First-principles data

We ran r2SCANh on Pb2 S2 Se1 Sn2 Te1 [Cm] and found that its computed band gap E$_g$ is 0.75 eV.
When gallium oxide [Pnma] is calculated with HSE06 hybrid DFT (remark: doubtful: the cells may differ in a second way, such as a distortion that only some of them made, so their differences needn't come from the stated change), the computed band gap E$_g$ is 3.36 eV. In experiments on Ga2O3 (C2/m), the band gap is 4.9 eV (direct).
We ran HSE06 hybrid DFT on Cd1 Pb4 S1 Te4 [R$\bar{3}$m] (+2% uniaxial strain along [1-100]) and found that its computed band gap E$_g$ is 0.92 eV.
When As1 Ba4 Bi1 O8 [Cmmm] (on the lattice of Ba4BiSbO8) is calculated with r2SCANh, the computed band gap E$_g$ is 2.46 eV.